[DFT-PBEsol] V3NiIr2 [C2/m]: volume = 13 Å³/atom
[BEEF-vdW] CsCuF3 [I4/mcm], (100) slab, 12.9 Å thick: work function = 6.0 eV